Computed values

ωB97M-V/C-PCM//B3LYP-D4 gives the oxidation of the Si–Ge bond in the SiGe cluster model Si(OH)₃-GeH₃ by HO₂⁻ in water (3 further explicit waters, etchant at 1 mol/L, multistep oxidation) (remark: this method missed its lab check; ωB97M-V's barriers for Ge and SiGe are far above those from measured etch rates) a Gibbs energy barrier at 25 °C (largest rise from the reactants or any minimum reached first) of 39.3 kJ/mol and a log10 of the Eyring rate per bond in s⁻¹ (25 °C, 1 mol/L of etchant) of 5.9. DLPNO-CCSD(T)/CBS//B3LYP-D4 plus ωB97M-V/SMD solvation predicts that the aqueous cleavage of the Si-C bond of Si(OH)3-CH2OH (a cluster model of a low-k film, as made or after a plasma) by acid hydrolysis with H3O⁺ (3 further explicit waters, etchant at 1 mol/L, an alternative to the lowest path found, associative path) (remark: this method missed its lab check; probably too high, as the hydronium must stay beside the bond) has a Gibbs energy barrier at 25 °C (largest rise from the reactants or any minimum reached first) of 203.5 kJ/mol.